Calculated properties

We ran r2SCAN on r2SCAN+rVV10 geometries on reacted SiCl2 (split into ClSi (on Ir) and Cl (on Ir)) on clean Ir(111) surface (θ = 0.98 nm⁻²) (remark: other products may be lower) and found that its work function after adsorption is 5.33 eV.

When intact adsorbed trimethyl(pyrrolidino)silane on clean Ru(0001) surface (θ = 0.99 nm⁻²) is calculated with r2SCAN on r2SCAN+rVV10 geometries, the work function after adsorption is 3.38 eV.

We ran r2SCAN on r2SCAN+rVV10 geometries on intact adsorbed BuSH on bare (001) surface of C54-TiSi<sub>2</sub> (θ = 0.64 nm⁻²) (remark: the thin slab distorts; the surface is metastable, as it has a lower form) and found that its work function after adsorption is 3.17 eV.

We ran r2SCAN on r2SCAN+rVV10 geometries on reacted (benzene)(1,3-cyclohexadiene)ruthenium (split into C12H13Ru (on Al and Ru) and H (on Ru)) on clean RuAl(110) (θ = 1.00 nm⁻²) (remark: other products may be lower) and found that its work function after adsorption is 3.50 eV.

When reacted HBr (split into Br (on Rh) and H (on Rh)) on bare Rh(111) (coverage 1.01 per nm²) is calculated with r2SCAN on r2SCAN+rVV10 geometries (remark: other products may be lower), the work function after adsorption is 5.04 eV.

We ran r2SCAN on r2SCAN+rVV10 geometries on intact adsorbed BCl3 on clean NiSi(010) (Pnma setting, b the shortest axis) (θ = 0.89 nm⁻²) (remark: the thin slab distorts; the surface is metastable, as it has a lower form; at best metastable, as a reacted form is lower) and found that its work function after adsorption is 5.05 eV.

When intact adsorbed HexSH on Mo(110)-(2×1) with 0.5 ML of O in threefold hollow sites (θ = 0.89 nm⁻²) is calculated with r2SCAN on r2SCAN+rVV10 geometries (remark: at best metastable, as a reacted form is lower), the work function after adsorption is 3.95 eV.

When the adsorbed product of the step HfCl4 → HfCl3* + Cl* on clean Al(111) surface (θ = 0.91 nm⁻²) is calculated with r2SCAN on r2SCAN+rVV10 geometries (remark: the product may have lower forms), the work function after adsorption is 5.11 eV.

We ran r2SCAN on r2SCAN+rVV10 geometries on reacted F2 (split into 2 × F (on Ti)) on bare TiN(100) (coverage 0.86 per nm²) (remark: other products may be lower) and found that its work function after adsorption is 3.76 eV.

When intact adsorbed SiMe3(NMe2) on bare CoSi2(111), ending in a Si-Co-Si trilayer (coverage 0.91 per nm²) is calculated with r2SCAN on r2SCAN+rVV10 geometries, the work function after adsorption is 3.76 eV.

We ran r2SCAN on r2SCAN+rVV10 geometries on intact adsorbed CF on bare NiAl(110) (coverage 1.08 per nm²) (remark: at best metastable, as a reacted form is lower) and found that its work function after adsorption is 5.04 eV.

When intact adsorbed SbMe3 on clean Cu(111) surface (θ = 1.14 nm⁻²) is calculated with r2SCAN on r2SCAN+rVV10 geometries, the work function after adsorption is 3.67 eV.

When reacted SiH2Cl2 (split into SiH2 (on W) and 2 × Cl (on W)) on clean W(110) surface (θ = 0.88 nm⁻²) is calculated with r2SCAN on r2SCAN+rVV10 geometries (remark: other products may be lower), the work function after adsorption is 4.49 eV.